First-principles data

| Formula | Space group | Case | Theory | Remark | Result | measured |
|---|---|---|---|---|---|---|
| BeCdHgSe3 | P3m1 | - | PET-OMat-S (machine-learned potential) | - | lowest zone-centre optic mode frequency (negative when imaginary) 26.62 cm^-1 | - |
| HfSSe | P63mc | - | DD-RSH-CAM | - | computed min. direct gap 2.546 eV | - |
| Ag$_{2}$HgCl$_{2}$Br$_{2}$ | C2, no. 5 | [001], [010] shear strain component = +1.12% | DD-PBE0 | - | computed min. direct gap 3.303 eV | - |
| Be$_{3}$HgTe$_{4}$ | P-43m, no. 215 | biaxially strained by +1.5% in the (110) plane | DFT (r2SCAN) | - | volumetric mass density 5.862 g/cc; average distance from each atom to its closest neighbor 2.532 Å; shortest Hg–neighbor distance in the first coordination shell 2.763 Å; maximum distance from Hg to its first-shell neighbors 2.767 Å; lattice strain perpendicular to the (110) planes -0.951 % | - |
| HgMn$_{3}$STe$_{3}$ | C2, no. 5 | - | PBEsol+U | - | computed E$_{gap}$ 0.5 eV | - |
| SrNi$_{2}$Si | R-3m, no. 166 | - | PET-OMat-S (machine-learned potential) | - | lowest zone-centre optic mode frequency (negative when imaginary) 76.19 cm^-1 | - |
| W$_{2}$PtAg | Amm2, no. 38 | - | DFT (LDA) | - | average DOS within approximately ±0.2 eV of the Fermi level 0.840 states/eV per atom | - |
| Zr$_{2}$PtPd | Amm2, no. 38 | - | DFT-PBEsol | without LO-TO splitting | highest optical phonon frequency at Γ 190 cm^-1 | - |
| GeSnO$_{4}$ | P2$_{1}$/c, no. 14 | - | DFT (r2SCAN) | - | E$_{form}$ -1.8 eV per atom | - |
| Sr$_{2}$CaGaN$_{3}$ | P4/mmm, no. 123 | - | BEEF-vdW | - | E$_{form}$ -0.6 eV per atom | - |
| Nb$_{2}$O$_{5}$ | Pmmn, no. 59 | - | DD-r²SCANH | - | computed min. direct gap 5.223 eV | Nb2O5 (orthorhombic, Pbam): band gap = 3.5 eV |
| CaCu$_{2}$SiS$_{4}$ | I-42m, no. 121 | - | hybrid DFT (HSE06) | - | computed E$_{gap}$ 3.1 eV | - |
| In$_{2}$CuO$_{4}$ | I4/mmm, no. 139 | - | hybrid DFT (HSE06) | - | computed E$_{gap}$ 0.0 eV | - |
| Cs$_{2}$ZnO$_{2}$ | Ibam, no. 72 | - | SevenNet-0 (machine-learned potential) | - | E$_{form}$ -1.3 eV per atom | - |
| Cs$_{5}$AgO$_{2}$Te | P4/mmm, no. 123 | - | DFT-PBEsol | - | E$_{form}$ -1.0 eV per atom | - |
| In$_{2}$GaAlO$_{6}$ | P-6m2, no. 187 | - | PBEsol+D3(BJ) | - | hole eff. mass (directional harmonic avg.) 1.732 m0 | - |